Compound; Case; Theory; Remark; Quadrupole coupling C_Q of ⁶⁷Zn [MHz]
a-InGaZnO4 (low density, 5.24 g/cc); Zn atom (bonded to 4 O at 1.92 to 2.06 Å), quenched, defect-free, sample ID 4; HSE06 on r2SCAN geometries; "such values missed their lab check; a learned potential made the glass"; 26.5